silyl-transfer reaction AlCl3 + SiH4 → Al(SiH3)Cl2 + HCl in the gas phase; PW6B95-D3(BJ)//ωB97X-D3(BJ) (remark: not checked against measurements); activation enthalpy at 298 K (from separated reactants, singlet path): 149.4 kJ/mol
GaN [#186], Sb_N at the (0001) extrinsic stacking fault, in the q = 0 charge state; PBEsol on r²SCAN geometries (remark: not checked against measurements); segregation energy (on the site nearest the fault plane, negative if bound): -0.080 eV; segregation energy (on the lowest site near the fault, negative if bound): -0.109 eV
gas-phase reaction [Hf(OH)4]2 → 2 Hf(OH)4; ωB97M(2)//PBE0-D3(BJ) (remark: not checked against measurements); dissociation enthalpy at 298 K: 155.4 kJ/mol
amorphous In-Ga-Zn oxide (In:Ga:Zn = 1:1:2), O atom (bonded to 2 In, 1 Ga and 1 Zn; 2.39 Å from the defect) at an O vacancy holding one H (charge +1; as H on metal; the missing O was bonded to 1 In, 1 Ga and 1 Zn; nearest metals Ga at 1.6 Å, In at 2.1 Å, Zn at 2.4 Å, Zn at 3.2 Å and Zn at 3.3 Å); HSE06 on r²SCAN geometries (remark: such values missed their lab check; a learned potential made the glass); quadrupole coupling C_Q of ¹⁷O: -3.59 MHz
layered hexagonal (held flat) GaN with Zn on 16.7% of the cation sites and Ta on 8.33% of the cation sites, stress-free, one quasi-random Ga36Zn8Ta4N48 cell; r²SCAN+rVV10; effective coordination number of N: 3.7; mean bond length of N: 1.970 Å
methyl-terminated OSG (SiCOH) with Me/Si ≈ 0.67 (Si27C18O45H54 cell), one NO molecule, lowest-energy interstitial site of one cell, centre 2.52 Å from the nearest pristine host atom, shortest contact with the host N···O 2.68 Å; r²SCAN on r²SCAN+rVV10 geometries (remark: not checked against measurements; the glass is a bond-switching model; the search can miss sites where the gas takes an electron or reacts; a structure isn't fully relaxed); solution energy (from the free gas, negative if bound): -0.06 eV
β-Ga2O3 [#12], complex of a carbon substitutional on oxygen and an interstitial hydrogen atom, charge -1, on the O site with 3 Ga at 1.84 to 1.94 Å, atom: Ga with 1 C at 1.94 Å and 5 O at 1.97 to 2.19 Å, 1.9 Å from the defect; r²SCAN ΔSCF (remark: such values missed their lab check, which had only other elements); core-level Ga 2p binding-energy shift (relative to the same site in the perfect crystal): -1.01 eV; core-level Ga 2p binding-energy shift (relative to the mean over Ga's sites in the perfect crystal): -1.05 eV; initial-state part of the Ga 2p shift (relative to the same site in the perfect crystal): -0.75 eV; final-state (screening) part of the Ga 2p shift (relative to the same site in the perfect crystal): -0.26 eV
*Ta(NH3)I3 → *Ta(NH2)(HI)I2 on ε-TaN(10-11) (N-terminated); RPBE//rev-vdW-DF2 (remark: this method puts whole depositions too far uphill); reaction energy (each species adsorbed separately): 1.28 eV
bare Cu(111) substrate, ordered monolayer of the alkyne C8H6 (R-C≡CH → RCC* + ½ H2, R = phenyl), molecular coverage 4.55 nm⁻², 2 per periodic cell; rev-vdW-DF2; mean number of bonds to the surface: 3 per molecule; mean bond length from the molecule's C to the surface's Cu: 2.03 Å
amorphous SiO2 slab bearing 4.1 OH per square nanometer of surface, band of the symmetric C-H stretch of CH3 bonded to N (2 modes per cell) at the reacting site after the step O-H* + O-Hf(C5H5)(NMe2)2* → (O)2Hf(C5H5)(NMe2)* + HNMe2 (earlier: HfCp(NMe2)3 binds at O-H and loses NMe2 as HNMe2), A_cell = 1.5 nm²; rev-vdW-DF2 (remark: not checked against measurements; one small patch, and a learned potential made the glass; the product may have lower forms); infrared intensity (per cell, field normal to the surface): 110 km/mol
hydroxylated monoclinic HfO2(-111) surface (2.3 terminal OH/nm², 2.3 bridging OH/nm²), F atom (bonded to W; F-W 1.84 Å; one of 2 alike) of intact adsorbed WF6, coverage = 0.76/nm2; r²SCAN on r²SCAN+rVV10 geometries; Bader charge of F (ground state): -0.56 e; Bader charge of F (with the core hole, counting its charge): 0.06 e; adsorbate's gain of Bader electrons with the core hole (which overstates the charge transfer): 0.35; range of the initial-state F 1s shifts over the like atoms (highest less lowest): 0.16 eV
hcp Ru(0001) / 4 atomic planes of fcc Rh(111) / hcp Ru(0001) junction, stack given from the bottom up, maximum strain 0.4%, parallel close-packed rows; DFT (PBEsol) (remark: the same calculation in r2SCAN missed its lab check; an idealized interface); work of adhesion (between the Rh and the upper Ru): 5.50 J/m²
the reaction CO* → C* + O* on Mo/N-terminated β-Mo2N(001); RPBE//rev-vdW-DF2; activation barrier from the adsorbed reactant: 1.08 eV; energy of the transition state relative to the gas-phase reactant: -0.30 eV
the gas-phase dissociative electron attachment e⁻ + Al(MeCp) → Al⁻ + MeCp; B2GP-PLYP-D3(BJ)//ωB97X-D3(BJ) (remark: not checked against measurements); thermochemical threshold energy at 0 K: 3.62 eV
Al2Pt [#225], one N atom captured by the Al monovacancy, N with 4 Al neighbors, one Pt vacates its site to form the antisite Pt_Al, incl. vacancy formation, μ_N from N2(g), μ_Al from pure Al; r²SCAN+rVV10 on rescaled r²SCAN geometries (remark: not checked against measurements); solution energy (without zero-point energy): 2.56 eV; solution energy (with zero-point energy from r2SCAN): 2.57 eV
uncovered Si0.75Ge0.25(001) growth surface with 2×1 surface symmetry, reaction SiH3CH3(g) → SiH2CH3* + H* (dissociative adsorption) at the two atoms of one dimer (bare Si and bare Si), lateral cell area of 2.41 nm²; rev-vdW-DF2//r²SCAN+rVV10 (remark: not checked against measurements; one random arrangement of the alloy); adsorption energy before reaction (negative if bound): -0.61 eV; reaction energy (from the separated reactants to the product): -2.06 eV
the reaction SiCHCH2* → CH2CH* + Si* on Al-terminated θ-CuAl2(001); r²SCAN+rVV10//rev-vdW-DF2 (remark: the same calculation in rev-vdW-DF2 missed its lab check; the surface itself rearranges); activation barrier from the adsorbed reactant: 0.55 eV
amorphous hydrogenated silicon with 10 at.% hydrogen content (simulated as H12Si108), one Ne atom, at the diffusion bottleneck of one model cell, within a ring of 16 silicon atoms, centred 1.38 Å from the nearest atom of the undistorted glass, with a closest contact of 2.00 Å between Ne and H; r²SCAN+rVV10 (remark: not checked against measurements; a learned potential made the glass); barrier to permeation (highest point of the easiest path through the glass, relative to the free gas): 0.93 eV; barrier to diffusion (highest point of the easiest path through the glass, relative to the lowest site): 0.98 eV; zero-point correction to the barrier to permeation: 0.03 eV
InGaZnO4 (amorphous, quench rate = 3 K/ps), O atom (bonded to 1 In, 1 Ga and 1 Zn; 3.12 Å from the defect) at an O vacancy (charge 0; the missing O was bonded to 3 In; nearest metals In at 1.9 Å, In at 2.0 Å, In at 2.1 Å, Zn at 2.9 Å and Ga at 3.4 Å); r2SCAN meta-GGA (remark: not checked against measurements; a learned potential made the glass; with the core hole its sign may differ); initial-state O 1s binding-energy shift (relative to its element's mean in the defect-free film): -0.09 eV; initial-state O 1s binding-energy shift (relative to the same atom without the defect): 0.27 eV
wurtzite AlN [#186], interstitial vanadium atom, at the global minimum of its migration energy profile; DFT (PBEsol) (remark: depends on the cell's size; a rival form or path lies close; the supercell may bias an open shell's anisotropy; not checked against measurements); lowest principal value of the elastic dipole (positive if it expands the crystal) (charge +2, Fermi level at the valence band top): 9.3 eV; middle principal value of the elastic dipole (positive if it expands the crystal) (charge +2, Fermi level at the valence band top): 9.3 eV; highest principal value of the elastic dipole (positive if it expands the crystal) (charge +2, Fermi level at the valence band top): 18.4 eV
surface reaction CO2_ads → CO_ads + O_ads on single-crystal Ru(10-11); harmonic transition-state theory on RPBE//rev-vdW-DF2 (remark: the reactant is unbound in this method, so this means little); log10 of the forward rate constant in s⁻¹ (200 °C): 12.7; log10 of the forward rate constant in s⁻¹ (300 °C): 12.9; log10 of the forward rate constant in s⁻¹ (400 °C): 13.0
the aqueous cleavage of the Si-O bond of SiF3-OSi(OSiH3)3 (a cluster model of SiO2) by OH⁻, 3 further explicit waters, etchant at 1 mol/L, associative path; ωB97M-V/SMD//B3LYP-D4 (remark: this method missed its lab check); Gibbs energy barrier at 25 °C (largest rise from the reactants or any minimum reached first): 69.3 kJ/mol; log10 of the Eyring rate per bond in s⁻¹ (25 °C, 1 mol/L of etchant): 0.7
Si-Si cleavage by HF2⁻(aq) in silicon modeled as the SiH3-SiH3 cluster, 3 additional explicit H₂O, etchant at 1 mol L⁻¹, alternative pathway (associative) rather than the lowest found; ωB97M-V/SMD//B3LYP-D4 (remark: this method missed its lab check); Gibbs energy barrier at 25 °C (largest rise from the reactants or any minimum reached first): 98.6 kJ/mol
gaseous RuF6; PBE0-D3(BJ); Ru-F distance (centre to ligand): 1.808 Å; intrinsic atomic orbital charge on the central Ru: 2.28 e; Bader charge on the central Ru: 2.79 e
reaction Ni(tmeda)* → Ni(CH3N(CH2)CH2CH2N(CH3)CH3)* + H* on Al/Ni-terminated NiAl(110), tmeda: tetramethylethylenediamine; rev-vdW-DF2 (remark: the barrier may be too low, as DFT didn't follow the whole path); C-H distance in the transition state (breaking bond): 1.53 Å; magnitude of the transition state's imaginary frequency (rigid slab): 641 cm-1; net Bader charge on the adsorbate in the transition state: -0.09 e; zero-point correction to the forward barrier: -0.18 eV
hydroxylated α-Al2O3(0001), with 15.3 bridging OH per nm², after adsorbing 1.5 HF per nm², reaction HF(g) → HF(surface, split or whole), 1.37 nm² cell; r²SCAN+rVV10 (remark: not checked against measurements; a rebuilt layer, which a real surface needn't reach); mean reaction energy (from zero up to this coverage): -1.37 eV; mean reaction energy (from 0.7 per nm² up to this coverage): -1.36 eV
HfO2/SiO2 gate stack on Si(110), mean line of the regular Si atoms inside the Si in a stack; PBEsol on HSE06 geometries (remark: one small model of the interface; the frozen core made Si's shifts 12% too large in test molecules); standard deviation over atoms of the initial-state Si 2p shift: 0.06 eV
zinc-blende ZnS [#216], sodium substitutional on zinc, lowest-energy structure taken separately for each charge; DD-r²SCAN (remark: not checked against measurements); isotropic principal value of the elastic dipole (positive if it expands the crystal) (charge -1, Fermi level at the valence band top): 5.6 eV
tetragonal TiSrO3, tungsten substitutional on titanium, charge +2, atom: Ti with 6 O at 1.93 to 1.98 Å, 5.5 Å from the defect; r²SCAN ΔSCF (remark: such values missed their lab check, which had only other elements); core-level Ti 2p binding-energy shift (relative to the perfect crystal): 0.06 eV; initial-state part of the Ti 2p shift (relative to the perfect crystal): 0.04 eV; final-state (screening) part of the Ti 2p shift (relative to the perfect crystal): 0.02 eV
surface reaction BH2Cl_ads → BHCl_ads + H_ads on single-crystal W(110); r²SCAN+rVV10//rev-vdW-DF2 (remark: not checked against measurements); reaction energy (each species adsorbed separately): -0.16 eV
adsorbate-free Ir(111), surface Ir atom (bonded to 9 Ir, and to O of the adsorbate; level with the adsorbate-free surface's top heavy atom; one of 2 alike) beside intact adsorbed Si(OEt)4, coverage = 0.98/nm2; r²SCAN ΔSCF on r²SCAN+rVV10 geometries (remark: its lab check passed, but had no case like this); core-level Ir 4f7/2 binding energy (from the Fermi level, calibrated to one measured line): 60.48 eV; core-level Ir 4f7/2 binding-energy shift (relative to the substrate's own line): -0.33 eV; initial-state part of the Ir 4f7/2 shift (relative to the substrate's own line): -0.31 eV; final-state (screening) part of the Ir 4f7/2 shift (relative to the substrate's own line): -0.02 eV
rearranged form of bare C54-TiSi2(001), after adsorbing 11.5 Cl per nm², reaction HCl(g) → Cl(surface) + 1/2 H2(g), 1.57 nm² cell; r²SCAN+rVV10 (remark: not checked against measurements; a rebuilt layer, which a real surface needn't reach); mean reaction energy (from zero up to this coverage): -1.28 eV